Simulation summary

| Crystal | System | Method | Remark | E(heaped or upright) − E(flat-lying) [eV] |
|---|---|---|---|---|
| a 6-atom Pd cluster on Al(111) | unreacted with the surface | r2SCAN+rVV10 | this method missed its lab check; a larger cell may hold a lower, longer shape; rests on an intact structure that is metastable against reacting with the surface | 1.46 |
| a 2-atom Nb cluster on Si(111), with one CH3 on each top Si atom | unreacted with the surface | rev-vdW-DF2 | the same calculation in r2SCAN+rVV10 missed its lab check; rests on an intact structure that is metastable against reacting with the surface | 0.24 |